DFT results

At the HSE06 hybrid DFT level, CoS (F-43m) shows a theoretical VBM–CBM gap of 2.43 eV.
At the HSE06 hybrid DFT level, Cs5SnP3 (P21/c, monoclinic) shows a theoretical VBM–CBM gap of 1.55 eV.
According to DD-RSH-CAM with spin-orbit coupling, ZrV2O7 (R-3, rhombohedral) has a theoretical VBM–CBM gap of 6.20 eV. As measured, ZrV2O7 (Pa-3) has an optical gap of 2.05 eV (ceramic, 298 K, UV-vis absorption).
According to r2SCAN meta-GGA, ScGa2 (Imma, orthorhombic) has a theoretical VBM–CBM gap of 0.00 eV.
According to HSE06 hybrid DFT, Rb2CdZn2GeTe6 (C2/c) has a theoretical VBM–CBM gap of 1.22 eV.
At the r2SCAN meta-GGA level, RbMn4O8 (P21/m, monoclinic) shows a theoretical VBM–CBM gap of 0.37 eV.
At the HSE06 hybrid DFT level, CsBaVSe4 (Pnma, orthorhombic) shows a theoretical VBM–CBM gap of 2.06 eV.
At the HSE06 hybrid DFT level, NiPt3Ge4Te4 (R3, rhombohedral) shows a theoretical VBM–CBM gap of 0.00 eV.
According to HSE06 hybrid DFT, Na4Al2TaNbO10 (Pm, monoclinic) has a theoretical VBM–CBM gap of 3.84 eV.
According to HSE06 hybrid DFT, Zn(N3)2 (C2, monoclinic) has a theoretical VBM–CBM gap of 5.25 eV.
At the r2SCAN meta-GGA level, LuMgScHfO6 (P21, monoclinic) shows a theoretical VBM–CBM gap of 4.91 eV.
At the HSE06 hybrid DFT level, BeP2 (I41/a, tetragonal) shows a theoretical VBM–CBM gap of 1.61 eV.
At the r2SCAN+rVV10 level, Be2(NH3)B2N2F4 (P3) shows a theoretical VBM–CBM gap of 3.68 eV.
According to r2SCAN meta-GGA, NaZnBiSb (I4/mmm) has a theoretical VBM–CBM gap of 0.00 eV.
According to G0W0 with spin-orbit coupling, HfGe3O8 (C2/m, monoclinic) has a theoretical VBM–CBM gap of 4.56 eV.
According to r2SCAN+rVV10, Na2SbAsSe4 (P1, triclinic) has a theoretical VBM–CBM gap of 1.15 eV.